Simulation summary

Crystal, Space group, System, Functional, Remark, Result
the reaction Al(CH3CH(CH2)CH3)2* + ScCp2Cl* → Al(CH3CH(CH2)CH3)2Cl* + ScCp2* on Al/Sc-terminated Al3Sc(111), -, -, RPBE//rev-vdW-DF2, this method puts whole depositions too far uphill, reaction energy for separately adsorbed reactants and products 0.60 eV
(101)-oriented α-cristobalite SiO2 with 4.9 single surface silanol groups per square nanometer, -, "etch step (*O)3Si(SH) + HF(g) + H2O(g) → (*O)3SiF + H2O(g) + H2S(g) (HF replacing SH, with H2O as the proton's relay), cell area 1.63 nm²", transition-state theory on HSE06-D3(BJ)//r2SCAN+rVV10 with a CCSD(T) cluster correction, r2SCAN+rVV10 missed its lab check on barriers, log base 10 of the per-second reaction rate constant of the adsorbed species at 25 °C -12.0; log base 10 of the per-second reaction rate constant of the adsorbed species at 250 °C -2.1; log base 10 of the per-second reaction rate constant of the adsorbed species at 600 °C 3.2
t-HfO2:Ba (P42/nmc) with 3.12% Ba on the cation sublattice and 1.56% charge-compensating V_O on the O sublattice, -, "polar-phase (111) in-plane lattice, ε∥ = 0%, this phase in its lowest-energy epitaxial orientation, single quasirandom Hf31BaO63 supercell", r2SCAN+rVV10, "the tetragonal cell is distorted, and is tetragonal only on average", mean net Bader charge of Ba 1.54 e; mean net Bader charge of Hf 2.73 e; mean net Bader charge of O -1.37 e
reaction Ni(CO)4(g) + SiH3CH3(g) → NiSi(s) + 4 CO(g) + H2(g) + CH4(g), -, -, r2SCAN+rVV10//rev-vdW-DF2, "this method missed its lab check, putting depositions too far uphill", ZPE-uncorrected reaction energy (electronic energies only) 1.56 eV; Gibbs free energy change at 200 °C for gaseous reactants and products each at 1 bar -1.02 eV; Gibbs free energy change at 300 °C for gaseous reactants and products each at 1 bar -1.51 eV; Gibbs free energy change at 400 °C for gaseous reactants and products each at 1 bar -2.01 eV
amorphous Zr2Al2O7, -, "one He atom, at one cell's lowest site, centred 2.55 Å from the nearest atom of the undisturbed glass, closest contact He to O 2.57 Å, at rest", r2SCAN+rVV10, a learned potential made the glass, maximum guest harmonic frequency in the frozen-host approximation 300 cm^-1; rigid-host harmonic frequency ω of guest mode 2 (in descending order of frequency) 270 cm^-1; 3rd largest harmonic wavenumber of the guest species with the host immobilized 200 cm^-1
[Mo(OH)4(H2O)2](aq) + HF(aq) = [MoF(OH)3(H2O)2](aq) + H2O, -, -, PBE0-D3(BJ)/SMD//B3LYP-D4 with no outer waters, "not checked against measurements, and ωB97M-V/SMD's mean absolute error on binding constants is 8.1 log units", log10 equilibrium constant (25 °C) 8.3
the reaction Rh(C2H4)2Cp(g) + 49/4 O2(g) → Rh(s) + 9 CO2(g) + 13/2 H2O(g), -, -, RPBE//rev-vdW-DF2, "this method missed its lab check, putting depositions too far uphill", ZPE-uncorrected reaction energy (electronic energies only) -51.02 eV; Gibbs free energy change at 200 °C for gaseous reactants and products each at 1 bar -51.86 eV; Gibbs free energy change at 300 °C for gaseous reactants and products each at 1 bar -52.11 eV; Gibbs free energy change at 400 °C for gaseous reactants and products each at 1 bar -52.36 eV
rutile tin dioxide, -, "Si_Sn, charge +1, spin 1/2, about C2v symmetry, nucleus: Sn with 6 O at 2.06 to 2.11 Å, 4.85 Å from the atom with the most spin", DD-PBE0 on HSE06 geometries, the isotropic part lacks core polarization, ¹¹⁹Sn isotropic hyperfine parameter 8.03 MHz; anisotropic ¹¹⁹Sn hyperfine coupling constant b (A∥ = a + 2b) 0.36 MHz
perovskite-type SrHfO3 in which magnesium replaces 1 of the hafnium atoms and lanthanum replaces 2 of the strontium atoms in 8 formula units, -, "lowest-energy config. found, stress = 0, SG P1, pseudocubic a ≤ b ≤ c", PBEsol on r2SCAN+rVV10 geometries, not checked against measurements, site-averaged aa component of the O Born effective charge tensor -2.65 e; ⟨Z*bb⟩ of O -2.69 e; mean cc component of the Born effective charge tensor of O -2.69 e
amorphous form of Ga2O3, -, "O atom (bonded to 3 Ga; 3.34 Å from the defect) at interstitial H (charge +1; as a hydroxyl; nearest metals Ga at 2.4 Å, Ga at 2.4 Å, Ga at 2.7 Å, Ga at 2.7 Å and Ga at 2.7 Å)", DFT (r2SCAN), such values missed their lab check; a learned potential made the glass, ¹⁷O quadrupolar coupling constant C_Q 4.53 MHz; EFG asymmetry parameter η 0.28
OSG (SiCOH) with two methyl groups per three Si atoms (modeled as Si27C18O45H54), -, "one N2 molecule, static, min.-energy site, 1 cell, d(center–nearest atom) = 3.1 Å in pristine glass, min. contact d(N···H) = 2.91 Å", r2SCAN+rVV10, the glass is a bond-switching model, maximum guest harmonic frequency in the frozen-host approximation 2490 cm^-1; rigid-host harmonic frequency ω of guest mode 2 (in descending order of frequency) 60 cm^-1; 3rd largest harmonic wavenumber of the guest species with the host immobilized 40 cm^-1; 4th highest harmonic normal-mode frequency of the gas species with the glass network fixed 40 cm^-1; 5th highest harmonic normal-mode frequency of the gas species with the glass network fixed 30 cm^-1
gaseous Zr(NMe2)3(NSi2H6), -, NSi2H6: disilylamido, PBE0-D3(BJ), -, magnitude of the dipole moment 2.73 D; E_HOMO -6.25 eV; computed ε_LUMO − ε_HOMO 5.87 eV; ZPE 789.0 kJ/mol; standard-state entropy at 298 K 658 J/(mol K); harmonic vibrational frequency of the most intense IR band 982 cm^-1
W(110) with adsorbed W(C2H5)F, -, -, RPBE//rev-vdW-DF2, the same calculation in rev-vdW-DF2 missed its lab check, "E_f (vs. W(s), CH4(g), HF(g), H2(g)) 0.76 eV"
gaseous ZnEt(nPr), -, name: ethyl(propyl)zinc, binary-encounter-Bethe (BEB) theory on Hartree-Fock orbitals with an ωB97M-V threshold, not checked against measurements, total electron-impact ionization cross section Q_ion(10 eV) 0.256 Å²; total electron-impact ionization cross section Q_ion(12 eV) 0.742 Å²; total electron-impact ionization cross section Q_ion(15 eV) 2.30 Å²; total electron-impact ionization cross section Q_ion(20 eV) 5.98 Å²; total electron-impact ionization cross section Q_ion(30 eV) 11.3 Å²; total electron-impact ionization cross section Q_ion(50 eV) 15.8 Å²
MoS2 monolayer, -, "one impact of a neutral 25 eV Ar atom, incident along the normal, on a line that passes 0.98 Å from S at the top and 1.12 Å from Mo 1.6 Å below the top, slab at 0 K, depths below the host's highest atom, negative above it", r2SCAN molecular dynamics, "one trajectory, not a mean", ΔPE at 703.7 fs 8.87 eV
amorphous In-Ga-Zn-O (In:Ga:Zn = 2:2:1), -, "O atom (bonded to 2 Ga and 1 Zn; 3.50 Å from the defect) at interstitial H (charge -1; as a hydroxyl; nearest metals Zn at 2.5 Å, In at 2.7 Å, In at 2.8 Å, Ga at 2.9 Å and Zn at 2.9 Å)", DFT (r2SCAN), "not checked against measurements; a learned potential made the glass; it may ionize in a larger cell; metals trap two of the electrons, and in HSE06 such forms are almost never as stable as charge +1; includes a lasting rearrangement of the glass; without the cell's charged background, about 0.2 eV higher per unit of positive charge; with the core hole its sign may differ", "initial-state oxygen 1s core-electron binding energy minus its mean value in the film without defects -0.23 eV; O 1s BE shift (initial state only, same atom, defective minus pristine) 0.21 eV"
"polar orthorhombic (Pca21) HfO2 with 12.5% Ce on the cation sites, the dopants filling adjacent cation planes in turn, normal to the a axis", -, "Hf28Ce4O64 cell at zero stress, coherent polarization reversal via the tetragonal structure", DFT-LDA, "not checked against measurements; the tetragonal structure is no minimum here, so the path may pass by others", "polarization switching barrier 50.1 meV per formula unit; reaction energy of polarization switching, E_final − E_initial, without dopant rearrangement -0.1 meV per formula unit; spontaneous polarization Ps (half the switched charge along c) 53.0 μC cm⁻²"
indium phosphide, F-43m, "thallium on an indium site at a coherent twin boundary (CTB) on (111), ortho-twin, in the 0 charge state", r2SCAN (VASP), -, relaxation volume at a bulk-like site far from the fault plane 2.1 Å3
wurtzite GaN co-doped with Mg (8.33% of cation sites) and Nb (4.17% of cation sites), -, "stress-free, Ga42Mg4Nb2N48 SQS supercell, one configuration", hybrid DFT (HSE06), the same calculation in r2SCAN+rVV10 missed its lab check, high-frequency dielectric constant perpendicular to the c axis 5.18; high-frequency dielectric constant parallel to the c axis 5.33
gas-phase reaction AlH2(dmap) → AlH(dmap) + H, -, dmap: 1-dimethylamino-2-propoxide, RPBE//PBE0-D3(BJ), not checked against measurements, ΔH_rxn at 298 K 337.2 kJ/mol
gaseous YBr2, -, name: yttrium dibromide, binary-encounter-Bethe (BEB) theory on Hartree-Fock orbitals with an ωB97M-V threshold, not checked against measurements; Hartree-Fock's electronic state may differ from DFT's, maximum of the total ionization cross section σ_ion(E) for electron collisions 12.9 Å²; electron energy at the ionization cross section maximum 57 eV
amorphous form of InGaZnO4, -, "Zn atom (neighbours O at 1.99, 2.04, 2.04, 2.10 and 2.25 Å; nearest metal Zn at 2.83 Å; 3.84 Å from the defect) at an O vacancy (charge +1; the missing O was bonded to 1 In, 1 Ga and 2 Zn; nearest metals Zn at 1.6 Å, Ga at 1.9 Å, Zn at 2.3 Å, In at 3.0 Å and Ga at 3.2 Å)", HSE06 on r2SCAN geometries, a learned potential made the glass; the structure isn't a minimum in HSE06; this form is never the stable one in HSE06, atomic s spin population ρs in the PAW sphere 0.003 electrons; on-site p spin magnetisation within the PAW radius 0.001 electrons; d component of the site-projected spin magnetisation (PAW sphere) 0.000 electrons
rhombohedral TiZrPb₂O₆, "R3m, no. 160", "Ce atom occupying a Pb lattice site, site 3a, first coordination shell 9 × O, average site–O distance 2.77 Å", DD-RSH-CAM, a further charge may be stable; not checked against measurements, highest stable defect charge state 2 e; lowest value of q among the stable charge states 0.00 e
polar orthorhombic (Pca21) ZrO2 with Nb on 3.12% of the cation sites and N on 1.56% of the anion sites, -, "stress-free, one quasi-random Zr31NbO63N cell, uniform polarization reversal through the tetragonal structure", DFT-LDA, the same calculation in r2SCAN+rVV10 missed its lab check; real films switch at far lower fields, "ideal coercive field from the steepest point of the switching energy profile, forward 10.7 MV/cm; theoretical intrinsic coercivity from the steepest slope of the polarization-reversal path, backward 10.9 MV/cm"
"hydroxylated monoclinic HfO2(-111), with 2.3 terminal OH and 2.3 bridging OH per nm²", -, "O atom (bonded to C and Si, and to Hf of the surface; one of 2 alike) of intact adsorbed Si(OEt)4, coverage 0.76 per nm²", PBEsol ΔSCF on r2SCAN+rVV10 geometries, "its lab check passed, but had no case like this", "O 1s BE (vs. E_vac of the adsorbate-free surface, one-point calibration to experiment) 536.84 eV; O 1s CLS relative to the substrate component 1.49 eV"
Ni segregant at the O-terminated Rh(111)/SiO2(0001) coincidence interface (SiO2 as α-quartz), -, "energetically preferred interstitial site, solute coverage of one atom per 0.81 nm², surface unit cells matched 13:4, relative rotation 13.9°, -1.5% and -1.5% strain on SiO2", DFT (r2SCAN), "not checked against measurements; an idealized interface, with no sites tried inside the SiO2", E_seg vs. substitutional solute in bulk Rh (E_seg < 0: segregation favored) -0.27 eV
Re2Zr, P6_3/mmc, DFT-r2SCAN optimised crystal structure, LAK + Boltzmann transport with a constant mean free path, the same calculation in r2SCAN missed its lab check, "295 K Hall concentration (unsigned, from the mean Hall coefficient) 10.7 ×10²² cm⁻³; μH(295 K) per nm of mean free path 0.503 cm²/(V s)"
"Cr–Rb pair (neutral atoms, isolated)", -, "lowest state found, E(AB) − E(A) − E(B)", scalar-relativistic MP2, not checked against measurements, V(r = 0.8 Å) 311.2 eV; V(r = 0.9 Å) 191.1 eV; V(r = 1.1 Å) 79.26 eV; V(r = 1.2 Å) 52.09 eV; V(r = 1.3 Å) 34.77 eV; V(r = 1.4 Å) 23.96 eV
the gas-phase ligand exchange CrO2Cl2 + BH3 → CrH(O)2Cl + BH2Cl, -, -, ωB97X-D3(BJ), -, "ΔSTS (298 K, 1 bar, singlet, step 2 of 2, vs. separated reactants) -153.4 J/(mol K); zero-point energy contribution to the transition-state enthalpy relative to the separated reactants (singlet pathway, step 2 of 2) 13.2 kJ/mol"
the reaction MoBr2* + H* → MoBr* + HBr* on Si-terminated tetragonal MoSi2(112), -, -, rev-vdW-DF2, this method puts whole depositions too far uphill, reaction energy for separately adsorbed reactants and products 1.75 eV
gas-phase oxygen atom transfer reaction Ru(C6H6) + N2O → RuO(C6H6) + N2, -, -, ωB97X-D3(BJ) (ωB97X-V for some structures), -, entropy of the singlet transition state relative to the separated reactants at 298 K and 1 bar -152.3 J/(mol K); zero-point energy of the singlet transition state relative to the separated reactants 2.8 kJ/mol
"silicon and tin co-doped HfO2, monoclinic P21/c polymorph, 3.12% and 3.12% of cation sites respectively", -, "stress-free, Hf30SiSnO64 SQS supercell, one configuration", hybrid DFT (HSE06), not checked against measurements, ε∞ (mean) 4.23